Computed values

formula	case	method	remark	result
elementary step CH₃CH₂OH* → CH₂CH₂OH* + H* on EtCp-covered Mo(110) (2.3 EtCp nm⁻²)	1.75 nm² cell	harmonic transition-state theory on RPBE//rev-vdW-DF2	-	log10 of the reverse reaction rate per site in s⁻¹ at unit coverages and 300 °C 8.9; common logarithm of the reaction probability per surface collision from the gas phase at 300 °C, layer blocking not included -19.6
reaction Si2H6* → 2 SiH3* on Rh(111) precovered with 1.3 hfac per nm²	1.57 nm² cell, hfac: hexafluoroacetylacetonate	harmonic transition-state theory on RPBE//rev-vdW-DF2	the path may rise further; only an estimate, as no saddle converged; further bonds break past the saddle	log10 of the reverse reaction rate per site in s⁻¹ at unit coverages and 300 °C -21.9; common logarithm of the reaction probability per surface collision from the gas phase at 300 °C, layer blocking not included -9.2
the reaction SiI2OH* → SiI2* + OH* on Si-terminated hexagonal MoSi2(10-11)	-	harmonic transition-state theory on rev-vdW-DF2	this method missed its lab check on barriers; the surface itself rearranges	log10 of the reverse reaction rate per site in s⁻¹ at unit coverages and 300 °C 9.2
Cp ligand loss, Al(CH₃CH(CH₂)CH₃)2(C5H5)(ads) → Al(CH₃CH(CH₂)CH₃)2(ads) + C5H5(ads), on the Al-terminated NiAl(100) surface	-	harmonic transition-state theory on RPBE//rev-vdW-DF2	the barrier may be far too high, as the path may not begin at the reactant's lowest pose; the path may not begin at the reactant's pose	log10 of the reverse reaction rate per site in s⁻¹ at unit coverages and 300 °C -4.1; log10 of the reactive uptake coefficient per gas-surface collision at T = 300 °C -8.5
reaction Ir(MeCp)(cod)* → Ir(cyclo[C(CH2)CHCHCHCH])(cod)* + H* on Ir(111)	cod: 1,5-cyclooctadiene	harmonic transition-state theory on rev-vdW-DF2	this method missed its lab check on barriers; an adsorbate's ring lies on the surface, and has nearly left its metal	log10 of the reverse reaction rate per site in s⁻¹ at unit coverages and 300 °C -15.8
N₂H₄* → NH₂NH* + H* on Ru(0001) precovered with 5.9 C₂H₅/nm²	1.02 nm² cell	harmonic transition-state theory on RPBE//rev-vdW-DF2	-	log10 of the reverse reaction rate per site in s⁻¹ at unit coverages and 300 °C 1.3
the reaction SiH3CH3* → SiH2CH3* + H* on Si-terminated C54-TiSi2(111) precovered with 5.9 I per nm²	1.36 nm² cell	harmonic transition-state theory on r2SCAN+rVV10//rev-vdW-DF2	the same calculation in rev-vdW-DF2 missed its lab check on clean surfaces' barriers; the surface itself rearranges; the layer has a lower arrangement that the search missed; the layer rearranges into a higher form than its reference, and a lower one may exist	log10 of the reverse reaction rate per site in s⁻¹ at unit coverages and 300 °C 6.0
SiH₂Cl₂(ads) → SiH₂Cl(ads) + Cl(ads) on Si-terminated Mo₃Si(110), PF₃-precovered at 3.7 nm⁻²	1.35 nm² cell	harmonic transition-state theory on r2SCAN+rVV10//rev-vdW-DF2	the same calculation in rev-vdW-DF2 missed its lab check on clean surfaces' barriers; the layer rearranges into a higher form than its reference, and a lower one may exist	log10 of the reverse reaction rate per site in s⁻¹ at unit coverages and 300 °C 6.2; common logarithm of the reaction probability per surface collision from the gas phase at 300 °C, layer blocking not included -1.4
SiCl₃N(C(CH₃)(NCH(CH₃)₂))(CH(CH₃)₂)(a) → iPr-amd(a) + SiCl₃(a) over NiSi(010) (Ni/Si-terminated, axes b < a < c)	iPr-amd: N,N'-diisopropylacetamidinate	harmonic transition-state theory on rev-vdW-DF2	this method missed its lab check on barriers; the path may rise further; only an estimate, as no saddle converged	log10 of the reverse reaction rate per site in s⁻¹ at unit coverages and 300 °C -10.1; log10 of the reactive uptake coefficient per gas-surface collision at T = 300 °C -5.1
the reaction SiHCl3* → SiHCl2* + Cl* on Si-terminated PtSi(011) (axes b < a < c) precovered with 5.1 F per nm²	1.58 nm² cell	harmonic transition-state theory on RPBE//rev-vdW-DF2	the surface itself rearranges; the layer rearranges into a higher form than its reference, and a lower one may exist	log10 of the reverse reaction rate per site in s⁻¹ at unit coverages and 300 °C -2.4
CuI(ads) → Cu(ads) + I(ads) on Al-terminated θ-CuAl₂(001) with 6.8 co-adsorbed CH₃ per nm² present beforehand	1.46 nm² cell	harmonic transition-state theory on rev-vdW-DF2	this method missed its lab check on clean surfaces' barriers; the surface itself rearranges; the layer rearranges into a higher form than its reference, and a lower one may exist; an adsorbed atom has sunk below the surface; no saddle, as the path falls straight to the products	log10 of the reverse reaction rate per site in s⁻¹ at unit coverages and 300 °C 10.1
the reaction SiH3SiH2* → SiH3* + SiH2* on Ru/Si-terminated CsCl-type RuSi(110) precovered with 8.2 Si per nm²	0.97 nm² cell	harmonic transition-state theory on RPBE//rev-vdW-DF2	a pose with a barely broken bond is lower; an adsorbed state may be short-lived	log10 of the reverse reaction rate per site in s⁻¹ at unit coverages and 300 °C -1.2